First-principles data

formula & symmetry & case & theory & remark & result \\
\hline
α-cristobalite SiO$_2$(101) with 4.9 NH$_2$ per 100 Å² & - & etch step (*O)3Si(NH2) + HF(g) → (*O)2SiF(NH2) + *OH (HF breaking the Si-O back bond, with a neighbouring group of the surface as the proton's relay), A$_{cell}$ = 1.63 nm² & r²SCAN+rVV10 & this method missed its lab check on barriers; the surface is metastable, as it has a lower form & E$_{act}$ (adsorbed reactants → TS) 1.37 eV; energy of the transition state with respect to the infinitely separated reactants 0.62 eV; backward activation energy E$_a$,b 0.94 eV \\
monoclinic hafnium dioxide & P2$_1$/c & vanadium at the Hf position, charge 0, spin 1/2, about C1 symmetry, nucleus: V with 7 O at 1.84 to 2.34 Å, part of the defect and with the most spin & PBEsol on HSE06 geometries & transition-metal guests' couplings missed their lab check; the orbital term is left out, and may be large & isotropic part of the ⁵¹V A tensor -119 MHz; axial anisotropy (A$_∥$ − A$_{iso}$)/2 of the ⁵¹V hyperfine tensor 90.8 MHz \\